Calculated properties

| Compound | Space group | System | Functional | Remark | Calculated band gap [eV] |
|---|---|---|---|---|---|
| Ga4Bi3Sb | I4mm | - | DFT-PBEsol | - | 0.00 |
| Sn4PbAs2 | P1 | - | DFT-r2SCAN | - | 0.00 |
| LaY2O4I | No. 123 | - | DFT-HSE06 | - | 3.29 |
| C17H15NO4 | No. 1 | at a pressure of 1.5 GPa | DD-RSH-CAM | - | 4.90 |
| Zn8S6TeSe | Pm | - | DFT-HSE06 | - | 2.89 |
| MnIrPt6 | No. 139 | (001) plane strained biaxially by +1.2% | DFT-PBEsol | - | 0.00 |
| Sn2Si2CGe3 | No. 35 | shear strain of +1.5% between the [001] and [010] directions | MS-PBEl | - | 0.00 |
| Nb7Ni6 μ phase | - | uniaxial strain ε = +2% along [1-100] | DFT-PBEsol | - | 0.00 |
| In8Al2P8BiSb | No. 6 | (010) plane strained biaxially by -2% | DFT-HSE06 | - | 0.61 |
| NbMo3C4 | No. 42 | - | DFT-HSE06 | - | 0.00 |
| LaLuAl2O6 | No. 123 | at a pressure of 6 GPa | DFT-HSE06 | - | 4.74 |
| Ti4TaCrGe4 | P3m1 | - | PBEsol+DMFT | - | 0.00 |
| Ag2HgGeS2Te2 | No. 39 | - | DFT (LDA) | doubtful: the gap is so narrow that the bands may be crossed or inverted | 0.10 |
| Ir4Zn3In3 | No. 10 | - | DFT-PBEsol | - | 0.00 |
| orthorhombic lanthanum cuprate | - | uniaxial strain ε = +1.5% along [010] | DFT-PBEsol | - | 0.00 |
| Pb2ZnS3 | No. 139 | - | DFT (LDA) | doubtful: the gap is so narrow that the bands may be crossed or inverted | 0.05 |